Calculated properties

Zn2IrSr (space group P6_3/mmc, No. 194), (10-10) face, 7.4-Å-thick slab by DFT (r2SCAN) -> mean NN distance 2.675 Å, film thickness (nucleus to nucleus) 6.008 Å, shortest interatomic distance 2.505 Å
CoIrSi4 (space group P4/mmm), neutral Ir vacancy, 24-atom cell by DFT (r2SCAN) -> average outward relaxation of the first-neighbor shell around the defect -0.050 Å, largest displacement of a host atom 0.051 Å
Ba8AuIn2 (space group C2/m) by DFT (PBEsol) -> DOS near EF (about ±0.4 eV) 0.995 states/eV per atom
Hf6CN5 (space group Cmmm, No. 65), (010) face, 13.6-Å-thick slab by DFT (r2SCAN) -> DOS near EF (about ±0.2 eV) 0.252 states/eV per atom
AlMgB4 (space group P6/mmm, No. 191), (11-20) face, 7.6-Å-thick slab by DFT (PBEsol) -> DOS near EF (about ±0.2 eV) 0.227 states/eV per atom
In3Al3As2Sb4 (space group Cm), neutral Al vacancy (next to 1 As and 3 Sb), 36-atom cell by hybrid DFT (HSE06) -> calculated widest band gap in the vicinity of the Fermi level 0.251 eV, calculated E_LUMO − E_HOMO 0.000 eV
CuAgBa2O4 (space group P4/mmm, No. 123) by SevenNet-0 (machine-learned potential) -> c44 33.30 GPa, maximum zone-centre phonon frequency ω_max of the modelled cell 408.9 cm⁻¹, ν (Hill average) 0.384, polycrystalline longitudinal sound velocity 4.010 km/s, transverse elastic wave velocity in the polycrystal 1.742 km/s, Debye temperature from elastic wave velocities 229.2 K
AlB2-type TiB2 by AM05 -> DOS near EF (about ±0.4 eV) 0.135 states/eV per atom
CuAu6 (space group I4/mmm, No. 139) by BEEF-vdW (remark: doubtful: it includes the strain energy of another functional's geometry) -> E_form 0.01 eV/atom
Mo8V (space group I4/mmm, No. 139) by DFT (r2SCAN) -> DOS near EF (about ±0.2 eV) 0.518 states/eV per atom
Cu2Rh3Y (space group P6/mmm, No. 191), hafnium-for-yttrium substitution (Hf_Y), 1/6 substitution by DFT (r2SCAN) -> DOS near EF (about ±0.4 eV) 0.884 states/eV per atom
SnAsTe3 (space group R3m, No. 160) by rVV10 -> DOS near EF (about ±0.2 eV) 0.560 states/eV per atom
BiSnAu3In4 (space group P3m1, No. 156), lead-for-indium substitution (Pb_In) (site 2 of 4), 1/16 substitution by DFT (PBEsol) -> DOS near EF (about ±0.4 eV) 0.365 states/eV per atom
Ag2PbMnCl6 (space group R-3), neutral Cl interstitial, 30-atom cell by PBE0 -> calculated widest band gap in the vicinity of the Fermi level 2.049 eV, calculated E_LUMO − E_HOMO 1.947 eV, net spin magnetic moment per cell 14 μ_B, maximum atom-resolved spin moment 4.573 μ_B
Pd2La3Si2N3 (space group I4/mmm, No. 139), (100) face, 5.8-Å-thick slab by DFT (PBEsol) -> work function Φ 2.90 eV
BiAuSr (space group P6_3mc, No. 186), neutral gold vacancy defect (Vac_Au), pure-element reservoirs, 24-atom supercell by MACE-MPA-0 (machine-learned potential) -> formation energy E_f 0.46 eV
InAuPd4 (space group C2/m, No. 12), (100) face, 4.2-Å-thick slab by DFT (PBEsol) -> DOS near EF (about ±0.2 eV) 0.810 states/eV per atom
PtRuCaSi2 (space group I-4m2, No. 119), neutral native calcium interstitial (Ca_i), pure-element reservoirs, 25-atom supercell by DFT (PBEsol) -> formation energy E_f 4.91 eV
AlCo5MoTa (space group Amm2, No. 38), neutral aluminum on the cobalt site (Al_Co) (site 3 of 3), periodic cell with 32 atoms by DFT (r2SCAN) -> DOS near EF (about ±0.4 eV) 0.797 states/eV per atom
FeNa4O3 (space group Cc, No. 9), neutral sodium vacancy defect (Vac_Na) (site 4 of 4), periodic cell with 32 atoms by optPBE-vdW -> net spin magnetic moment per cell 15 μ_B, maximum atom-resolved spin moment 3.313 μ_B
In3Cd2ZnP3Se3 (space group Cm, No. 8) by WC -> electron band mass 0.05 mₑ
NiZrSi (space group P6_3mc, No. 186), (11-20) face, 4.0-Å-thick slab by DFT (PBEsol) -> surface energy 2.39 J/m^2
Nb3Au2 (space group I4/mmm), Cu substituting for Au, 1 in 10 by r²SCAN+SOC -> substitution energy 0.53 eV
W2BaO6 (space group C2/m, No. 12), cesium-for-barium substitution (Cs_Ba), 1/4 substitution by vdW-DF-cx -> calculated widest band gap in the vicinity of the Fermi level 1.531 eV, calculated E_LUMO − E_HOMO 0.000 eV